Simulation summary

Formula & Case & Method & Remark & top of the occupied states relative to that of the polar orthorhombic Pca2_1 film, anion-aligned [eV] & CBO with respect to the polar Pca21 film, aligned at the anions [eV] \\
\hline
polar orthorhombic (Pca21) ZrO2 with Ce on 6.25% of the cation sites & clamped to the polar phase's (111) plane at +3% biaxial strain, in its own lowest orientation, one quasi-random Zr30Ce2O64 cell & HSE06 on r²SCAN+rVV10 geometries & not checked against measurements & 0.00 & 0.00 \\
P21/c phase of HfO$_2$ & film constrained in plane to the (011) net of the polar phase, biaxially strained by -1%, in its own energetically favored orientation & HSE06 on r²SCAN+rVV10 geometries & not checked against measurements & -0.07 & -0.26 \\
antipolar Pbca-Hf$_{0.5}$Zr$_{0.5}$O$_2$ with 6.25% of the host cations replaced by aluminum and 1.56% of the oxygen sites left vacant to compensate & in-plane lattice fixed to the polar phase's (001) plane at -1% biaxial strain, most stable orientation of this phase, one Hf$_{15}$Zr$_{15}$Al$_2$O$_{63}$ special quasirandom structure & HSE06 on r²SCAN+rVV10 geometries & not checked against measurements & -0.04 & 0.12 \\
tetragonal (P42/nmc) HfO2 with Al on 6.25% of the cation sites and compensating vacancies on 1.56% of the O sites & clamped to the polar phase's (001) plane at -1% biaxial strain, in its own lowest orientation, one quasi-random Hf30Al2O63 cell & HSE06 on r²SCAN+rVV10 geometries & not checked against measurements; the tetragonal cell is distorted, and is tetragonal only on average & -0.10 & 0.33 \\